DFT results

| Formula | Symmetry | Case | Method | Result |
|---|---|---|---|---|
| Bi$_{6}$Rh$_{2}$Li | R$\bar{3}$ | - | r2SCAN+D4 | density ρ 10.51 g/cm3; total density of states (TDOS) at E$_{F}$ 0.341 per eV per atom |
| CsAgF3 | Pm-3m | - | r2SCAN | density ρ 5.73 g/cm3; E$_{compound}$ − E$_{competing}$ phases 9 meV per atom; atomisation energy per atom 3.31 eV atom⁻¹; total density of states (TDOS) at E$_{F}$ 0.29 per eV per atom |
| yttrium oxybromide | P4/nmm | - | optB86b-vdW | density ρ 4.99 g/cm3; E$_{compound}$ − E$_{competing}$ phases -100 meV per atom |
| La$_{3}$Te$_{2}$I$_{5}$ | P2$_{1}$/m | - | r2SCAN | density ρ 5.18 g/cm3; E$_{compound}$ − E$_{competing}$ phases 26 meV per atom; atomisation energy per atom 4.05 eV atom⁻¹ |
| BaZrBi | I4/mmm | - | r2SCAN | density ρ 6.36 g/cm3; E$_{compound}$ − E$_{competing}$ phases 176 meV per atom; atomisation energy per atom 3.96 eV atom⁻¹; total density of states (TDOS) at E$_{F}$ 0.82 per eV per atom |
| iron dioxide | I$\bar{4}$ | - | r2SCAN+U | density ρ 2.85 g/cm3; E$_{compound}$ − E$_{competing}$ phases 482 meV per atom; total density of states (TDOS) at E$_{F}$ 0.41 per eV per atom |
| Pd$_{2}$KH$_{2}$ | P$\bar{3}$m1 | - | r2SCAN | density ρ 6.62 g/cm3; E$_{compound}$ − E$_{competing}$ phases 192 meV per atom; atomisation energy per atom 2.80 eV atom⁻¹; total density of states (TDOS) at E$_{F}$ 0.22 per eV per atom |
| FePdF5 | C2 | - | r2SCAN+U | density ρ 4.74 g/cm3; E$_{compound}$ − E$_{competing}$ phases 43 meV per atom |
| Y$_{4}$CF$_{6}$ | P4$_{2}$/nmc | - | r2SCAN | density ρ 4.78 g/cm3; atomisation energy per atom 5.95 eV atom⁻¹ |
| AlZnTi$_{4}$Hf$_{2}$ | I4/mmm | - | r2SCAN | density ρ 7.59 g/cm3; E$_{compound}$ − E$_{competing}$ phases 56 meV per atom; atomisation energy per atom 4.73 eV atom⁻¹; total density of states (TDOS) at E$_{F}$ 1.01 per eV per atom |
| Lu$_{5}$Cs$_{3}$Sb$_{6}$ | F222 | - | r2SCAN+rVV10 | density ρ 5.73 g/cm3; E$_{compound}$ − E$_{competing}$ phases 235 meV per atom; atomisation energy per atom 3.81 eV atom⁻¹ |
| BaRh3Pb6 | Cmcm | - | r2SCAN | density ρ 10.88 g/cm3; E$_{compound}$ − E$_{competing}$ phases -26 meV per atom; atomisation energy per atom 3.86 eV atom⁻¹; total density of states (TDOS) at E$_{F}$ 0.42 per eV per atom |
| USeS | P$\bar{6}$2m | - | r2SCAN | density ρ 8.73 g/cm3; E$_{compound}$ − E$_{competing}$ phases 22 meV per atom; atomisation energy per atom 5.35 eV atom⁻¹; total density of states (TDOS) at E$_{F}$ 0.12 per eV per atom |
| K$_{2}$SbAs$_{3}$Te$_{2}$ | P$\bar{1}$ | - | r2SCAN | density ρ 4.15 g/cm3; E$_{compound}$ − E$_{competing}$ phases 28 meV per atom; atomisation energy per atom 2.70 eV atom⁻¹ |
| Mn$_{5}$O$_{8}$B$_{2}$ | C2 | - | r2SCAN+U | density ρ 4.02 g/cm3; E$_{compound}$ − E$_{competing}$ phases 104 meV per atom |
| Nb$_{4}$TaSiB$_{2}$ | I4/mcm | - | r2SCAN | density ρ 8.83 g/cm3; E$_{compound}$ − E$_{competing}$ phases 1 meV per atom; atomisation energy per atom 7.07 eV atom⁻¹; total density of states (TDOS) at E$_{F}$ 0.39 per eV per atom |
| Ir2HfSi | Fm-3m | no spin | r2SCAN | density ρ 15.89 g/cm3; atomisation energy per atom 6.87 eV atom⁻¹; total density of states (TDOS) at E$_{F}$ 1.02 per eV per atom |
| BaMg4Si3 | P4/mmm | - | PBE | density ρ 2.88 g/cm3; E$_{compound}$ − E$_{competing}$ phases -11 meV per atom; atomisation energy per atom 2.98 eV atom⁻¹; total density of states (TDOS) at E$_{F}$ 0.18 per eV per atom |
| Ta3CoB6 | Amm2 | - | PBE | density ρ 11.69 g/cm3; E$_{compound}$ − E$_{competing}$ phases 33 meV per atom; atomisation energy per atom 7.32 eV atom⁻¹; total density of states (TDOS) at E$_{F}$ 0.23 per eV per atom |
| LuTlO$_{2}$ | R$\bar{3}$m | - | r2SCAN+rVV10 | density ρ 10.68 g/cm3; E$_{compound}$ − E$_{competing}$ phases 89 meV per atom; atomisation energy per atom 5.73 eV atom⁻¹ |
| Th$_{2}$B$_{2}$C$_{3}$ | Pnnm | - | r2SCAN | density ρ 9.02 g/cm3; E$_{compound}$ − E$_{competing}$ phases -23 meV per atom; atomisation energy per atom 7.27 eV atom⁻¹; total density of states (TDOS) at E$_{F}$ 0.18 per eV per atom |
| AgLi$_{2}$As | P6$_{3}$/mmc | - | r2SCAN | density ρ 4.79 g/cm3; E$_{compound}$ − E$_{competing}$ phases 4 meV per atom; atomisation energy per atom 2.77 eV atom⁻¹; total density of states (TDOS) at E$_{F}$ 0.044 per eV per atom |
| Be$_{3}$W$_{2}$Hf | P6/mmm | - | PBE | density ρ 11.15 g/cm3; E$_{compound}$ − E$_{competing}$ phases 416 meV per atom; atomisation energy per atom 5.56 eV atom⁻¹; total density of states (TDOS) at E$_{F}$ 0.59 per eV per atom |
| Na2ZrS3 | C2/m | - | rev-vdW-DF2 | density ρ 3.10 g/cm3 |